{"compound": "Li2ZnGeS4", "space_group": "Pc, monoclinic", "method": "hybrid DFT (HSE06)", "calculated band gap [eV]": 3.90, "experiment": "band gap = 3.49 eV (β, monoclinic)"}
{"compound": "NiTaReO6", "space_group": "P42nm, tetragonal", "method": "DFT (r2SCAN)", "calculated band gap [eV]": 0.00}
{"compound": "Be3AlC2", "space_group": "P63/mmc", "method": "DFT (r2SCAN)", "calculated band gap [eV]": 0.97}
{"compound": "MgSeO3", "space_group": "Pnma, orthorhombic", "method": "hybrid DFT (HSE06)", "calculated band gap [eV]": 5.60}
{"compound": "Li4AgI5", "space_group": "I-4, tetragonal", "method": "DD-r2SCANH with spin-orbit coupling", "calculated band gap [eV]": 5.59}
{"compound": "Ta2MoRh", "space_group": "Fm-3m, cubic", "method": "DFT (r2SCAN)", "calculated band gap [eV]": 0.00}
{"compound": "CaLaH5", "space_group": "R3m, rhombohedral", "method": "r2SCANh", "calculated band gap [eV]": 1.47}
{"compound": "MnNpF7", "space_group": "Imma, orthorhombic", "method": "r2SCAN+U", "calculated band gap [eV]": 0.00}